Simulation summary

Calculations on RbTlF2 in Pmmn, no. 59 (2/2 SL) with LDA (remark: doubtful) yield a hole effective mass (harmonic mean over directions) of 1.666 mₑ.
With PBEsol, we obtain for NbPd2 in Immm an optical reflectance for 589 nm light of 54.43 %, a n at 589 nm of 3.755, an extinction coefficient κ (λ = 589 nm) of 3.217, a n at 193 nm of 1.010 and an extinction coefficient κ (λ = 193 nm) of 2.438.
Calculations on AgInSe2 in R-3m, no. 166 with r2SCAN (remark: doubtful: the average over energy may be far from the value at the Fermi level itself, and can even change the other way) yield a density of states within about 0.4 eV of the Fermi energy of 0.268 states/eV per atom.
Calculations on a sheet of SnAt2 (two layers, parallel, At over Sn) with sX-LDA yield a calculated minimum direct band gap of 1.991 eV.
With PBEsol, we obtain for ZrScAl in P3m1, no. 156 (4/4 SL) an average volume per atom of 20.3 Å^3/atom.
With PBEsol, we obtain for MoCoRhAl3 in Pmma (2 + 2 superlattice) (remark: doubtful: a reported test of magnetic order or of stability may not show what is said of it) a density of states within about 0.4 eV of the Fermi energy of 0.562 states/eV per atom.
With r2SCAN, we obtain for SrLaCo in Cmcm a formation energy of 0.11 eV/atom.
Calculations on Al2AsP in P-6m2, no. 187 (1/1 SL) with r2SCAN yield a compression modulus of 103 GPa.